DFT results

Ta2C (space group P-3m1, #164), vacancy-mediated Pt diffusion, substituting for Ta, as a complex with a vacant Ta site | optB86b-vdW on r2SCAN geometries (remark: not checked against measurements; activation energies built on it missed their lab check) | migration barrier (within the (001) plane) 2.85 eV | upper bound on the migration barrier (in all three dimensions) 5.55 eV | top of the highest hop in which the guest moves (above the lowest guest-vacancy pair) 1.90 eV
RhSi (space group Pnma), Al migration by the interstitial mechanism, axes b < a < c | r²SCAN (remark: not checked against measurements) | migration barrier (along [010]) 0.32 eV | migration barrier (within the (100) plane) 0.61 eV | migration barrier (in all three dimensions) 1.51 eV | solution energy at the highest saddle (against bulk Al) 2.19 eV | energy of the true interstitial above the lowest form, where it takes a host atom's site 0.05 eV | migration barrier as a true interstitial, never resting on a host atom's site 2.13 eV
diffusion of the pair of substitutional B and a vacancy on Si sites in bulk C54 TiSi2 | r²SCAN (remark: this method missed its lab check) | migration barrier 0.97 eV
IrSi (space group Pnma, #62), vacancy-mediated Sn diffusion, at a Si lattice site with a paired Si vacancy, cell axes ordered b < a < c | RPBE on r2SCAN geometries (remark: not checked against measurements; an upper bound; activation energies built on it missed their lab check) | migration barrier (along [010]) 1.38 eV | upper bound on the migration barrier (in all three dimensions) 2.64 eV | top of the highest hop in which the guest moves (above the lowest guest-vacancy pair) 0.89 eV
diffusion of the interstitial H along the (11-21) twin boundary in WC-type TaN | RPBE (remark: not checked against measurements) | migration barrier (along [1-100]) 0.90 eV | migration barrier (along [11-2-6]) 0.90 eV | migration barrier in the easiest direction minus the bulk's -0.99 eV | migration barrier in the easiest direction minus the bulk's, plus the segregation energy -1.17 eV
ScAl (space group Pm-3m), Sb migration by the vacancy mechanism, on Sc's site, paired with a vacancy of Sc | r²SCAN (remark: not checked against measurements; the whole cell distorts, so it may depend on the cell's size; an upper bound; activation energies built on it missed their lab check) | migration barrier (in all three dimensions) 1.50 eV | top of the highest hop in which the guest moves (above the lowest guest-vacancy pair) 1.31 eV
W (space group Pm-3n, #223), vacancy-mediated Mn diffusion, substituting for W, as a complex with a vacant W site | r²SCAN (remark: not checked against measurements) | migration barrier (in all three dimensions) 2.96 eV | top of the highest hop in which the guest moves (above the lowest guest-vacancy pair) 2.16 eV | solute-vacancy binding energy (positive if they attract) 0.03 eV
RhAl (space group Pm-3m, #221), vacancy-mediated Sn diffusion, Sn substituting for Rh together with an Rh vacancy as the initial state, whose lowest-energy solute-vacancy complex places Sn on an Al site | r²SCAN (remark: not checked against measurements; an upper bound; activation energies built on it missed their lab check) | migration barrier (in all three dimensions) 3.74 eV | top of the highest hop in which the guest moves (above the lowest guest-vacancy pair) 1.24 eV
diffusion of the Cu self-interstitial in bulk θ-CuAl2 | r²SCAN (remark: this method missed its lab check) | migration barrier 0.74 eV
CoSi2 (space group Fm-3m), Ga migration by the interstitial mechanism | PBEsol on r2SCAN geometries (remark: not checked against measurements; a lower, disordered structure isn't counted) | migration barrier (within the (010) plane) 2.89 eV | migration barrier (in all three dimensions) 2.95 eV | solution energy at the highest saddle (against bulk Ga) 4.46 eV
diffusion of the pair of substitutional P and a vacancy on Al sites along the Σ11 (113)[1-10] symmetric tilt grain boundary in L12 Al3Sc | r²SCAN (remark: not checked against measurements; a lower path may exist) | migration barrier (along [1-10]) 1.45 eV | migration barrier (along [33-2]) 1.58 eV | migration barrier in the easiest direction minus the bulk's 0.16 eV | migration barrier in the easiest direction minus the bulk's, plus the segregation energy -0.49 eV